First-principles data

Compound  Case  Method  Remark  Instantaneous penetration depth of the projectile at 56.2 fs [angstrom]  Instantaneous penetration depth of the projectile at 58.4 fs [angstrom]  Instantaneous penetration depth of the projectile at 137.7 fs [angstrom]  Instantaneous penetration depth of the projectile at 256.5 fs [angstrom]  Instantaneous penetration depth of the projectile at 412.7 fs [angstrom]  Instantaneous penetration depth of the projectile at 538.1 fs [angstrom]
H/Si(100)-(2×1) (two H per dimer, one on each atom)  one impact of a neutral 25 eV Kr atom, normal incidence, impact parameter 1.92 Å to Si (1.2 Å below the top) and 0.14 Å to another Si (2.5 Å below the top), slab at 0 K, depths below the host's highest atom, negative above it  r²SCAN molecular dynamics  the slab is thin for this impact; one trajectory, not a mean  0.89  0.99  2.92  3.34  2.06  1.69